Computed values

Li2NbAsO6 [R-3] by hybrid DFT (HSE06) → calculated density 4.873 g/cm3, mean distance to the closest neighbouring atom 1.867 Å, cell length a 5.030 Å, cell parameter along the c axis 12.95 Å, ⟨d$_{NN}$⟩ (As site, 6-fold coordination) 1.820 Å